First-principles data

h-BN (space group P63/mmc), vacancy of B next to a vacancy of N, at the measured lattice, charge -1, spin 1/2, about C2v symmetry, nucleus: B with 3 N at 1.39 to 1.47 Å, 1.39 Å from the atom with the most spin, mean of 2 alike / HSE06 / C_Q(¹¹B) 3.60 MHz / EFG asymmetry parameter η 0.36 / atomic spin population (Voronoi partitioning) -0.004 electrons / site-projected net spin of s character (PAW sphere) -0.002 electrons / p-orbital spin population in the atom's PAW sphere -0.008 electrons